Computed values

* LaAu4In (F-43m): LDA calculated E_gap 0.00 eV
* SrMg3SnN4 (Cm), +1.5% isotropic strain within the (001) plane: optB86b-vdW calculated E_gap 1.08 eV
* PbMoSe4 (I41/a): TASK calculated E_gap 0.67 eV
* TiMo (Fd-3m): HSE03 calculated E_gap 0.00 eV